{"formula": "gaseous LaMe2⁺", "case": "singlet, cation of: dimethyllanthanum", "xc": "ωB97X-D3(BJ)", "r(La-C) (center to ligand) [Å]": 2.405, "angle between two La–C bonds [°]": 105}
{"formula": "gaseous La(iBu)Cl2", "xc": "PBE0-D3(BJ)", "interatomic distance between the central lanthanum atom and the carbon atom of the ligand [Å]": 2.412, "interatomic distance between the central lanthanum atom and the chlorine atom of the ligand [Å]": 2.606, "IAO partial charge of the central La atom [e]": 1.13, "Bader partial charge on the La centre [e]": 1.99}
{"formula": "gaseous LaEt3", "xc": "PBE0-D3(BJ)", "interatomic distance between the central lanthanum atom and the carbon atom of the ligand [Å]": 2.468, "IAO partial charge of the central La atom [e]": 1.04, "Bader partial charge on the La centre [e]": 1.80}
{"formula": "gaseous La(iPr)3", "xc": "PBE0-D3(BJ)", "interatomic distance between the central lanthanum atom and the carbon atom of the ligand [Å]": 2.461, "IAO partial charge of the central La atom [e]": 0.95, "Bader partial charge on the La centre [e]": 1.77}